Calculated properties

Crystal & Space group & System & Method & Result \\
\hline
Ni2GeSi & Pmn21 & +0.75% uniaxial strain along [001] & GGA-PBEsol & first-shell Ni bond distance (max.) 2.832 Å; mean strain normal to the load axis -0.259 % \\
FeCoPtNi & Pmmm & uniaxial [010] strain of +1.5% & GGA-PBEsol & first-shell Ni bond distance (max.) 2.599 Å; mean strain normal to the load axis -0.544 % \\
PtNiS$_{2}$ & Pmmm & - & GGA-PBEsol & first-shell Ni bond distance (max.) 2.163 Å \\
Fe$_{7}$Ni & C2/m & -1% (001) biaxial strain & DFT-LDA & first-shell Ni bond distance (max.) 2.388 Å; ε$_{zz}$ (z normal to the (001) plane) 0.636 % \\
Mn$_{2}$CoNi & Pmmm & -0.5% (001) biaxial strain & GGA-PBEsol & first-shell Ni bond distance (max.) 2.471 Å; ε$_{zz}$ (z normal to the (001) plane) 0.285 % \\
IrPtNi$_{2}$Si$_{4}$ & Pm & +2.4% (100) biaxial strain & GGA-PBEsol & first-shell Ni bond distance (max.) 2.973 Å; ε$_{zz}$ (z normal to the (100) plane) -1.841 % \\
FeCo$_{2}$Ni$_{3}$ & C2/m & P = 10 GPa & GGA-PBEsol & first-shell Ni bond distance (max.) 2.455 Å; volume strain ε$_{V}$ -3.903 % \\
PtPdNi2Ge4 & Pm & +1% biaxial strain in the (001) plane & GGA-PBEsol & first-shell Ni bond distance (max.) 2.520 Å; ε$_{zz}$ (z normal to the (001) plane) -1.089 % \\
PtNi6CuAl8 & Pmmm & -1% uniaxial strain along [001] & DFT-LDA & first-shell Ni bond distance (max.) 2.473 Å; mean strain normal to the load axis 0.432 % \\
β-NiAs$_{2}$ & - & uniaxial [010] strain of +1.2% & GGA-PBEsol & first-shell Ni bond distance (max.) 2.372 Å; mean strain normal to the load axis -0.292 % \\
NiSi & Pmmn & +1.2% biaxial strain in the (010) plane & GGA-PBEsol & first-shell Ni bond distance (max.) 2.367 Å; ε$_{zz}$ (z normal to the (010) plane) -1.573 % \\
MnP-type NiGe & - & P = 6 GPa & GGA-PBE & first-shell Ni bond distance (max.) 2.765 Å; volume strain ε$_{V}$ -4.006 % \\
CoNiB & Ima2 & -1% (001) biaxial strain & GGA-PBE & first-shell Ni bond distance (max.) 2.679 Å; ε$_{zz}$ (z normal to the (001) plane) 0.989 % \\
Mn$_{2}$Ni$_{2}$N & Cmmm & P = 3 GPa & GGA-PBE & first-shell Ni bond distance (max.) 1.922 Å; volume strain ε$_{V}$ -1.622 % \\
ordered TiNiGe$_{0.5}$Si$_{0.5}$ & P2$_{1}$/m & -1% (010) biaxial strain & r²SCAN & first-shell Ni bond distance (max.) 2.949 Å; ε$_{zz}$ (z normal to the (010) plane) 0.928 % \\
Ag$_{2}$NiSn & Pmm2 & +1.5% (001) biaxial strain & GGA-PBEsol & first-shell Ni bond distance (max.) 3.004 Å; ε$_{zz}$ (z normal to the (001) plane) -2.062 % \\
Fe3Ni5 & Pmm2 & - & GGA-PBE & first-shell Ni bond distance (max.) 2.588 Å \\
MnCoPtNi & Pmm2 & +1% biaxial strain in the (100) plane & GGA-PBEsol & first-shell Ni bond distance (max.) 2.689 Å; ε$_{zz}$ (z normal to the (100) plane) -0.581 % \\
PtNiGeSi & Pmn21 & -1.2% biaxial strain in the (001) plane & GGA-PBEsol & first-shell Ni bond distance (max.) 2.967 Å; ε$_{zz}$ (z normal to the (001) plane) 1.336 % \\
Co$_{2}$PtNi & Cmmm & uniaxial [001] strain of -0.75% & GGA-PBEsol & first-shell Ni bond distance (max.) 2.561 Å; mean strain normal to the load axis 0.193 % \\
CoNi3Si8 & Pmmm & +3.6% uniaxial strain along [001] & GGA-PBEsol & first-shell Ni bond distance (max.) 2.371 Å; mean strain normal to the load axis -1.013 % \\
CrB-type ZrNi & - & - & GGA-PBEsol & first-shell Ni bond distance (max.) 2.747 Å \\
PtNi$_{3}$ & Pmmm & uniaxial [010] strain of +0.8% & GGA-PBEsol & first-shell Ni bond distance (max.) 2.683 Å; mean strain normal to the load axis -0.279 % \\
ordered NiPtGe$_{0.5}$Si$_{1.5}$ & Pm & P = 2.5 GPa & GGA-PBEsol & first-shell Ni bond distance (max.) 2.905 Å; volume strain ε$_{V}$ -1.320 % \\
CoNiGeSi & Pmc2$_{1}$ & - & GGA-PBE & first-shell Ni bond distance (max.) 2.800 Å \\
La$_{2}$Ni$_{5}$Cu$_{5}$ & Amm2 & - & GGA-PBE & first-shell Ni bond distance (max.) 3.010 Å \\
Fe2Ni2O & Cmmm & -0.75% uniaxial strain along [001] & GGA-PBEsol & first-shell Ni bond distance (max.) 1.913 Å; mean strain normal to the load axis 0.203 % \\
TiNiSi$_{2}$ & Pmn2$_{1}$ & - & GGA-PBEsol & first-shell Ni bond distance (max.) 2.538 Å \\
NiSbSe4 & P2/m & +2.25% biaxial strain in the (001) plane & GGA-PBEsol & first-shell Ni bond distance (max.) 2.460 Å; ε$_{zz}$ (z normal to the (001) plane) -1.903 % \\
Pt7NiGe2Si6 & Pm & -0.8% uniaxial strain along [100] & DFT-LDA & first-shell Ni bond distance (max.) 2.861 Å; mean strain normal to the load axis 0.266 % \\
LaNiAl2 & Cmmm & +1.5% biaxial strain in the (001) plane & GGA-PBEsol & first-shell Ni bond distance (max.) 2.561 Å; ε$_{zz}$ (z normal to the (001) plane) -1.304 % \\
Co2NiSi6 & Immm & at 5 GPa & GGA-PBE & first-shell Ni bond distance (max.) 2.328 Å; volume strain ε$_{V}$ -2.687 % \\